SevenNet-l3i5 (machine-learned potential) predicts that CaCuH3 [No. 221] has a G_VRH of 16.97 GPa, a Hill Young's modulus EH of 46.58 GPa, a C11 of 66.50 GPa, a C12 of 58.33 GPa and a C44 of 39.11 GPa. PBE predicts that GeSi2C3 [No. 156] has a G_VRH of 169.3 GPa, a Hill Young's modulus EH of 395.8 GPa, a C11 of 454.9 GPa, a C12 of 87.80 GPa and a C13 of 54.56 GPa. PET-MAD-S 1.6+D3(BJ) (machine-learned potential) gives zinc-blende GeC a G_VRH of 152.6 GPa, a Hill Young's modulus EH of 358.8 GPa, a relative total energy (P3m1 phase taken as zero) of -8.40 meV/atom, a Poisson's ratio (Hill) of 0.175, an empirically estimated Vickers hardness of 23.05 GPa and a polycrystalline longitudinal sound velocity of 8.069 km s⁻¹. PBEsol predicts that BAlP2 [No. 156] has a G_VRH of 71.52 GPa, a Hill Young's modulus EH of 175.8 GPa, a C11 of 200.6 GPa, a C12 of 49.01 GPa and a C13 of 46.63 GPa. PET-OMat-S (machine-learned potential) predicts that Al3AsBi2 [No. 156] has a G_VRH of 26.09 GPa, a Hill Young's modulus EH of 65.55 GPa, a C11 of 82.13 GPa, a C12 of 28.10 GPa, a C13 of 22.23 GPa and a C33 of 94.33 GPa. PBE gives Sn3Ge3N8 [R-3m] a G_VRH of 121.6 GPa, a Hill Young's modulus EH of 297.1 GPa, a C11 of 354.0 GPa, a C12 of 92.59 GPa and a C13 of 77.08 GPa. SevenNet-0 (machine-learned potential) predicts that In2AlAs2Sb [P3m1] has a G_VRH of 16.12 GPa, a Hill Young's modulus EH of 43.31 GPa, a C11 of 68.57 GPa, a C12 of 33.80 GPa, a C13 of 33.43 GPa and a C33 of 78.08 GPa. r²SCAN gives Cu2ZnTiS4 [No. 121] a G_VRH of 23.77 GPa, a Hill Young's modulus EH of 65.19 GPa, a C11 of 107.3 GPa, a C12 of 77.94 GPa and a C13 of 71.74 GPa.